Calculated properties

crystal; symmetry; case; method; remark; result
single Al atom adsorbed at an A-type, square-microfaceted step of Pd(111); -; -; transition-state theory on r2SCAN+rVV10 with PBEsol's prefactor; "this method missed its lab check on barriers; the adatom is metastable, as it's lower once it enters or rearranges the surface; the slab's magnetism may be an artefact; the prefactor is assumed, and may be tenfold off; only a scale, as the barrier is under 3 kT"; "rate per path of descending the step by exchange (25 °C) 3.1e+11 s⁻¹; rate per path of descending the step by exchange (100 °C) 5.2e+11 s⁻¹; rate per path of descending the step by exchange (250 °C) 9.5e+11 s⁻¹; rate per path of descending the step by exchange (400 °C) 1.3e+12 s⁻¹"
4H-SiC; #186; defect pair of a vanadium substitutional on silicon and fluorine at an interstitial site, lowest-energy configuration for each charge state; DFT-HSE06; not checked against measurements; "relaxation volume (charge 0) 10.2 Å³; slope of the formation energy with tensile biaxial strain in the (001) plane (charge 0) -280 meV/%; slope of the formation energy with tensile strain under uniaxial stress along [100] (charge 0, minimum over orientations) -115 meV/%; slope of the formation energy with tensile strain under uniaxial stress along [100] (charge 0, maximum over orientations) -102 meV/%"
ordered Mg0.125Zn0.875Se; #216; Fe_Zn center, ordered alloy, 24g Wyckoff site, 4-fold Se coordination, average bond length 2.46 Å; DFT-r2SCAN; -; "distance from the Fe atom to its nearest neighbour, Se (charge +1) 2.42 Å; displacement of the Fe atom from the lattice site (charge +1) 0.01 Å; distance from the Fe atom to its nearest neighbour, Se (charge 0) 2.46 Å; displacement of the Fe atom from the lattice site (charge 0) 0.02 Å"
HF-treated Al2O3(1-102) (alpha phase, bare before treatment, 1.6 molecules adsorbed per nm²); -; reaction HF(g) → HF(surface, split or whole), 1.22 nm² slab cell; HSE06//r2SCAN+rVV10; not checked against measurements; "mean reaction energy (from zero up to this coverage) -2.03 eV; mean reaction energy (from 0.8 per nm² up to this coverage) -2.07 eV"
C; #227; nearest-neighbor Al_C–Al_C pair, charge +1, spin 1/2, about Cs symmetry, nucleus: Al with 6 C at 1.86 to 2.30 Å and 1 Al at 2.19 Å, part of the defect, 1.94 Å from the atom with the most spin; DD-PBE0 on HSE06 geometries; the isotropic part lacks core polarization; "isotropic ²⁷Al hyperfine coupling a -61.1 MHz; axial ²⁷Al hyperfine coupling b (A∥ = a + 2b) 14.2 MHz"
wurtzite GaN; P63mc; Mn on Ga's site next to interstitial N, in its lowest form at each charge; DD-r2SCAN; not checked against measurements; "relaxation volume (charge 0) 12.2 Å³; slope of the formation energy with tensile biaxial strain in the (001) plane (charge 0) -293 meV/%; slope of the formation energy with tensile strain under uniaxial stress along [100] (charge 0, minimum over orientations) -136 meV/%; slope of the formation energy with tensile strain under uniaxial stress along [100] (charge 0, maximum over orientations) -24 meV/%"
Si2N2O; #36; nearest-neighbor Al_Si–Al_Si pair, lowest-energy configuration for each charge state; DFT-HSE06; "the supercell may bias an open shell's anisotropy; not checked against measurements"; "lowest principal value of the elastic dipole (positive if it expands the crystal) (charge -1, Fermi level at the valence band top) 8.3 eV; middle principal value of the elastic dipole (positive if it expands the crystal) (charge -1, Fermi level at the valence band top) 14.9 eV; highest principal value of the elastic dipole (positive if it expands the crystal) (charge -1, Fermi level at the valence band top) 18.0 eV"
polar orthorhombic (Pca21) ZrO2 with uncompensated vacancies on 3.12% of the O sites; -; (111) film at +2% biaxial strain, Zr32O62 cell, uniform polarization reversal with the polar and spacer layers swapping roles; HSE06 on r2SCAN+rVV10 geometries; not checked against measurements; switching barrier 28.3 meV per formula unit
fluorinated monoclinic ZrO2(001), with 7.5 bridging F per nm²; -; etch step HCl(g) → Cl (on 1 Zr) + H (on 1 O) (HCl splitting its H-Cl bond, starting over Zr and O), A_cell = 1.07 nm²; r2SCAN+rVV10; not checked against measurements; "adsorption energy before reaction (negative if bound) -0.27 eV; reaction energy (from the separated reactants to the product) -1.30 eV"
Al substituting for Co at the coincidence interface of Si-terminated CoSi2(111) with N-terminated wurtzite AlN(000-1); -; substitutional at the Co site under greatest compression, 1.10 nm² per solute, 9:13 supercell matching, rotation 13.9°, in-plane strain in AlN of 0.7% and 0.7%; DFT-r2SCAN; "not checked against measurements; an idealized interface, with no sites tried inside the AlN"; segregation energy from a substitutional site in bulk CoSi2 (negative if bound) 0.72 eV
the aqueous equilibrium [Ag(SO4)(H2O)3]⁻ ⇌ [Ag(SO4)(OH)]²⁻ + 2 H2O + H⁺; -; ligand, in any protonation state: sulfate; ωB97M-V/SMD//B3LYP-D4 with 12 explicit outer waters; "this method missed its lab check; the method's mean absolute error on like measurements is 1.6 log units"; "pKa at 25 °C 9.6; standard Gibbs energy of reaction at 25 °C 54.9 kJ/mol"
amorphous In-Ga mixed oxide with a molar In-to-Ga ratio of 1:2; -; "O atom (bonded to 3 Ga; 2.89 Å from the defect) at an O vacancy holding one H (charge -1; as H on metal; the missing O was bonded to 3 Ga; nearest metals Ga at 1.9 Å, Ga at 2.1 Å, Ga at 2.4 Å, Ga at 2.7 Å and Ga at 3.4 Å)"; LAK on r2SCAN geometries; "such values missed their lab check; a learned potential made the glass; it may ionize in a larger cell; metals trap two of the electrons, and in HSE06 such forms are almost never as stable as charge +1"; quadrupole coupling C_Q of ¹⁷O 5.19 MHz